We ran HSE06 on r2SCAN geometries on an O atom (bonded to 1 In, 1 Ga and 2 Zn at 1.90 to 2.21 Å) in InGaZnO4 in the amorphous state (melt-quench model no. 7, without defects) (remark: such values missed their lab check; a learned potential made the glass) and found that its electric quadrupole coupling constant C_Q of the O-17 nucleus is 1.82 MHz.